Simulation summary

At the PBEsol level, wurtzite BAs [P63mc] shows a mean electronic relative permittivity of 9.714 and a long-wavelength refractive index (mean over directions) of 3.117. Measurements on BAs (zincblende, F-43m) find a refractive index of 3.04 (at 908 nm).